Calculated properties

When holes in Ca2SnO4 (space group Pbam) is calculated with r2SCAN + SOC, the highest power factor over relaxation time (300 K) is 33 ×10¹⁰ W/(m K² s), the highest power factor over relaxation time (600 K) is 45 ×10¹⁰ W/(m K² s) and the highest power factor over relaxation time (900 K) is 46 ×10¹⁰ W/(m K² s).

When holes in the valence band of CdZn4Te5 (space group P3m1, trigonal) is calculated with HSE06 + SOC, the highest power factor over relaxation time (with a coefficient of at least 100 microvolt per K, 300 K) is 1.4 ×10¹⁰ W/(m K² s), the highest power factor over relaxation time (with a coefficient of at least 100 microvolt per K, 600 K) is 4.0 ×10¹⁰ W/(m K² s) and the highest power factor over relaxation time (with a coefficient of at least 100 microvolt per K, 900 K) is 13 ×10¹⁰ W/(m K² s).

We ran r2SCAN + SOC on electron carriers in tetragonal Ba2YTaO6 and found that its highest power factor over relaxation time (300 K) is 21 ×10¹⁰ W/(m K² s), its highest power factor over relaxation time (600 K) is 56 ×10¹⁰ W/(m K² s) and its highest power factor over relaxation time (900 K) is 89 ×10¹⁰ W/(m K² s).

When electron carriers in orthorhombic Ca2Si (space group Pnma, orthorhombic) is calculated with HSE06 + SOC, the highest power factor over relaxation time (300 K) is 8.5 ×10¹⁰ W/(m K² s), the highest power factor over relaxation time (600 K) is 26 ×10¹⁰ W/(m K² s) and the highest power factor over relaxation time (900 K) is 48 ×10¹⁰ W/(m K² s).